Simulation summary

crystal  space group  functional  result
Mg2PdAg  Fm-3m, No. 225  MACE-MPA-0 (machine-learned potential)  mean atomic volume 17 Å³ per atom
CdAlBiTe  R3m, No. 160  mBEEF  E_f -0.3 eV/atom
CaZrIr  P4/nmm, No. 129  rSCAN  electronic DOS in a window of about ±0.2 eV centered on the Fermi energy 1.073 states/eV per atom
Ba3In2As4  C2/m, No. 12  PBEsol  mean atomic volume 30 Å³ per atom